Computed values

[r2SCAN, of the electrons alone] beta-lead monoxide: double refraction = 0.173, refr. index = 2.493 [experiment: size of the birefringence 0.2 (massicot), refractive index 2.61 (massicot, at 589 nm)]
[r2SCAN+D4] CuC4N3 (P21) (remark: without LO-TO splitting): highest Γ-point phonon frequency = 2280 cm⁻¹
[r2SCAN+rVV10] Hf3Ba3GeS10 (P-1): mean atomic volume = 25.0 Å3/atom
[DFT-PBEsol] rock salt indium monoselenide: intrinsic resistivity at 300 K = 36.2 micro-ohm cm
[DFT-PBEsol] La2AsI2 (P-3m1): electrical resistivity of a square nanowire 8 nm wide at 300 K = 48.4 micro-ohm cm
[DFT-r2SCAN] Mg9Se8I2 (P-3m1) (remark: without LO-TO splitting): highest Γ-point phonon frequency = 370 cm⁻¹
[DFT-r2SCAN] HfAs (hafnium arsenide) (Fm-3m): r2SCAN electron-phonon resistivity at 300 K in the lowest-resistivity direction = 44.01 micro-ohm cm, ρ_max/ρ_min over crystal directions in r2SCAN = 1, phonon-limited resistivity at 77 K from the Ziman formula (r2SCAN) = 10.01 micro-ohm cm, phonon-limited (1/ρ)(dρ/dT) at T = 300 K from r2SCAN = 0.34 % per K, Drude relaxation time at 300 K (r2SCAN) = 2.5 fs, ħω_p (r²SCAN) = 6.64 eV
[DFT-HSE06] AuGaO3 (gold gallium oxide) (Pmma): computed band gap Eg = 2.73 eV
[DFT-HSE06] RbAs2F7 (C2): computed Eg (direct) = 6.70 eV
[DFT-HSE06] gold cyanide (P6mm): computed Eg (direct) = 2.21 eV
[DFT-r2SCAN] intermetallic Sc2Os (I4/mmm): r2SCAN electron-phonon resistivity at 300 K in the lowest-resistivity direction = 9.41 micro-ohm cm, ρ_max/ρ_min over crystal directions in r2SCAN = 4.42, phonon-limited resistivity at 77 K from the Ziman formula (r2SCAN) = 3.22 micro-ohm cm, phonon-limited (1/ρ)(dρ/dT) at T = 300 K from r2SCAN = 0.366 % per K, Drude relaxation time at 300 K (r2SCAN) = 32.1 fs, ħω_p (r²SCAN) = 2.80 eV
[DFT-r2SCAN] SrPr2Sc2O7 (I4/mmm): mean atomic volume = 14.1 Å3/atom
[Boltzmann equation in r2SCAN, with Ag's mass set to 63.5] YAgO2 (yttrium silver oxide) (R-3m), temperature: 300, grain: 20, mass of: Ag, mass: 63.5: directionally averaged κL at 300 K from the r2SCAN phonon BTE with one element's mass altered = 15.60 W/mK, r2SCAN Boltzmann-transport lattice thermal conductivity κl along the best-conducting direction at 300 K after mass substitution on one element = 18.43 W/mK, minimum over directions of the lattice thermal conductivity κl at 300 K from r2SCAN Boltzmann transport with mass substitution on one element = 14.19 W/mK, κL,max/κL,min at 300 K (r²SCAN, BTE, mass of one element modified) = 1.30, isotopically pure average lattice thermal conductivity at 300 K (r2SCAN, BTE, one element's mass changed) = 15.67 W/mK, mean fractional linewidth ⟨Γ/ω⟩ at T = 300 K from the phonon BTE (r2SCAN, one element assigned a different mass) = 2.2 %
[DFT-HSE06] titanium oxydifluoride (Pm): mean atomic volume = 14.0 Å3/atom
[a calculation of effective masses (r2SCAN on HSE06's structure, without spin-orbit coupling)] cubic perovskite sodium antimonate: average hole effective mass = 1.67 m_0, electron effective mass for density of states calculations = 0.17 m_0, electron effective mass in the lightest direction = 0.18 m_0, effective electron mass mn* in the direction of largest mass = 0.18 m_0, splitting between the lowest and next conduction bands at the conduction band minimum = 5.00 eV, m*_DOS,h = 8.09 m_0
[DFT-HSE06] double perovskite Ba2ScNbO6 (Fm-3m): computed band gap Eg = 4.25 eV